Calculated properties

| compound | space group | method | ΔHf [eV per atom] |
|---|---|---|---|
| InBi (indium monobismuthide) | F4̄3m | r²SCAN+D3(BJ) | -0.06 |